DFT results

At the DFT (PBEsol) level, an isolated Ru atom adsorbed on 1L-WS2 at +1.5% biaxial strain (remark: the same calculation in r2SCAN+rVV10 missed its lab check on barriers) shows a surface migration energy by the hopping mechanism, easiest direction of 1.289 eV.
At the r²SCAN+rVV10 level, a single Zr adatom on W(211) (remark: this method missed its lab check on barriers; the program warned about an electronic state; the slab's magnetism may be an artefact) shows a surface migration energy by the hopping mechanism, easiest direction of 0.564 eV, a hopping diffusion barrier along the second easiest direction of 2.795 eV and an exchange diffusion barrier with a surface atom of 2.361 eV.
At the rev-vdW-DF2 level, an isolated Al atom adsorbed on 1L-WSe2 at +3% biaxial strain (remark: the same calculation in r2SCAN+rVV10 missed its lab check on barriers) shows a surface migration energy by the hopping mechanism, easiest direction of 0.278 eV.
At the DFT (PBEsol) level, an adsorbed Ru monomer on ML 1T-HfSe2 (remark: the same calculation in r2SCAN+rVV10 missed its lab check on barriers; assumes that the spin changes freely along the path) shows a surface migration energy by the hopping mechanism, easiest direction of 0.609 eV.